Computed values

When the recoil ejection of O from the surface of α-cristobalite SiO2(101) with 4.9 Cl per nm² (kick along the outward normal to the O atom, which has 2 O-Si bonds to the surface and lies 1.87 Å below the highest atom, 1.63 nm² cell at 0 K, one trajectory after a recoil of 11.28 eV) is calculated with r2SCAN molecular dynamics, the sphere-integrated magnetic moment on the O after 4.75 fs is 0.00 μB, the sphere-integrated magnetic moment on the O after 10.37 fs is 0.00 μB, the sphere-integrated magnetic moment on the O after 18.59 fs is 0.37 μB, the sphere-integrated magnetic moment on the O after 28.8 fs is 1.22 μB, the sphere-integrated magnetic moment on the O after 45.35 fs is 1.45 μB and the sphere-integrated magnetic moment on the O after 66.35 fs is 1.50 μB.